Computed values

At the r2SCAN-D4//ωB97X-D3(BJ) level, the loss of H⁻ from AsH2(OH) on gas-phase electron attachment to leave neutral AsH(OH) (remark: not checked against measurements) shows a thermochemical threshold energy at 0 K of 2.15 eV.

According to RPBE, interstitial H at the coincidence interface of C54 TiSi2(001) with bcc Ta(110) (one solute atom per 1.18 nm², matched at 6:15 surface cells, rotated by 10.7°, Ta strained by 1.6% and 0.2%, with a the shortest axis and c the longest) (remark: the same calculation in r2SCAN missed its lab check; an idealized interface, with no sites tried inside the Ta; the conductor would break within itself first) has a Rice-Wang change in the work of separation per solute atom (negative if embrittling) (solute on the Ta fracture surface) of -0.65 eV.